First-principles data

Pt₆PdAl intermetallic (P4/mmm), neutral Al vacancy defect, pure-element reservoirs, 32-atom supercell / TPSS (remark: doubtful: it includes the strain energy of another functional's geometry) / formation energy 3.75 eV
Ta₂NbW₅ intermetallic (Pmm2), neutral W-on-Nb antisite defect, pure-element reservoirs, 32-atom supercell / r²SCAN / formation energy 0.06 eV
Ba3ZrRu2O9 (P63/mmc), neutral Ba vacancy (site 2 of 2), 30-atom cell, from the pure elements / r²SCAN / formation energy 7.20 eV
Ti3NbRu4 (P4/mmm), neutral B interstitial, 32-atom cell, from the pure elements / HSE06 (remark: doubtful: it includes the strain energy of another functional's geometry) / formation energy 0.22 eV
lead tin selenide Pb₇SnSe₈ (P-1), neutral Sn-on-Se antisite defect (site 4 of 4), pure-element reservoirs, 32-atom supercell / MACE-MPA-0 (machine-learned potential) / formation energy 2.19 eV
Mg₇Sc intermetallic (I4/mmm), neutral Sc vacancy defect, Mg-rich limit, 72-atom supercell / HSE06 (remark: doubtful: it includes the strain energy of another functional's geometry) / formation energy 1.15 eV
CGe₅Si₅Sn (Pmm2), neutral Si-on-Sn antisite defect, pure-element reservoirs, 48-atom supercell / PBEsol / formation energy -0.43 eV
Au₄Ag₄Sn intermetallic (I4/mmm), neutral Ag vacancy defect, pure-element reservoirs, 27-atom supercell / PBEsol / formation energy 0.74 eV
Pd₅AuAl₆ intermetallic (P2/m), neutral Au-on-Pd antisite defect (site 2 of 3), pure-element reservoirs, 24-atom supercell / r²SCAN / formation energy 1.17 eV
Ba2SnTe3 (P-3m1), neutral Te vacancy (next to 6 Ba), 24-atom cell, from the pure elements / LDA (remark: doubtful: it includes the strain energy of another functional's geometry) / formation energy 4.76 eV
KYIn2Cl6 (R3), neutral Cl vacancy (site 2 of 2), 30-atom cell, from the pure elements / r²SCAN / formation energy 3.88 eV
TaNb2WS8 (Imm2), neutral S vacancy (site 1 of 4), 24-atom cell, from the pure elements / optB88-vdW (remark: doubtful: it includes the strain energy of another functional's geometry) / formation energy 3.70 eV
Se₃SiTl₂ (P-1), neutral Se-on-Tl antisite defect (8-fold site), pure-element reservoirs, 36-atom supercell / optB86b-vdW (remark: doubtful: it includes the strain energy of another functional's geometry) / formation energy 1.91 eV
Sc2In3Ga3N8 (Cm), neutral In vacancy (site 2 of 3), 32-atom cell, from the pure elements / r²SCAN+D3(BJ) (remark: doubtful: it includes the strain energy of another functional's geometry) / formation energy 6.26 eV
tantalum palladium antimonide TaPd₉Sb₂ (P4/mmm), neutral Sb vacancy defect, pure-element reservoirs, 24-atom supercell / PBEsol / formation energy 1.78 eV
Be₁₂W intermetallic (I4/mmm), neutral Be vacancy defect (12-fold site), W-rich limit, 52-atom supercell / MACE-MPA-0 (machine-learned potential) / formation energy 1.44 eV
TaSn₂ intermetallic (I4/mcm), neutral Sn-on-Ta antisite defect, Sn-rich limit, 24-atom supercell / HSE06 (remark: doubtful: it includes the strain energy of another functional's geometry) / formation energy 0.72 eV
Sc6InAl5 (Immm), neutral Sc vacancy (next to 7 Al, 1 In and 6 Sc), 24-atom cell, from the pure elements / r²SCAN / formation energy 1.15 eV
MgIr₂Sn₂ intermetallic (Pmmn), neutral Mg vacancy defect, pure-element reservoirs, 30-atom supercell / PBEsol / formation energy 2.43 eV
palladium phosphide sulfide (P2₁3), neutral Pd-on-S antisite defect, pure-element reservoirs, 24-atom supercell / HSE06 (remark: doubtful: it includes the strain energy of another functional's geometry) / formation energy 1.13 eV
Mo₁₀PSi₅ (C2), neutral Si-on-Mo antisite defect (6-fold site), pure-element reservoirs, 32-atom supercell / LDA (remark: doubtful: it includes the strain energy of another functional's geometry) / formation energy 0.66 eV
LuAP (Imma), neutral Lu vacancy defect, pure-element reservoirs, 40-atom supercell / r²SCAN / formation energy 13.27 eV
hafnium molybdenum nitride HfMoN₂ (P-6m2), neutral N vacancy defect (next to 3 Hf and 3 Mo), pure-element reservoirs, 32-atom supercell / r²SCAN / formation energy 1.30 eV
Y₃Ni₈Ga intermetallic (Cm), neutral Y vacancy defect (next to 3 Ga, 12 Ni and 1 Y), pure-element reservoirs, 36-atom supercell / PBEsol / formation energy 1.93 eV